Simulation summary

TiOsIrIn [F-43m, #216] by GGA-PBEsol => electronic density of states near the Fermi level (within about 0.2 eV) 0.300 states/eV per atom, Fermi velocity averaged over the Fermi surface 1.786 10⁵ m/s, polycrystalline shear modulus in the Voigt-Reuss-Hill approximation 107.4 GPa, Young's modulus (Voigt–Reuss–Hill average) 280.5 GPa, stiffness matrix element C11 352.4 GPa, stiffness matrix element C12 185.7 GPa
HfRh2Ga [I4/mmm] by GGA-PBEsol => electronic density of states near the Fermi level (within about 0.2 eV) 0.259 states/eV per atom, Fermi velocity averaged over the Fermi surface 7.199 10⁵ m/s, polycrystalline shear modulus in the Voigt-Reuss-Hill approximation 77.23 GPa, Young's modulus (Voigt–Reuss–Hill average) 206.3 GPa, stiffness matrix element C11 270.0 GPa, stiffness matrix element C12 173.7 GPa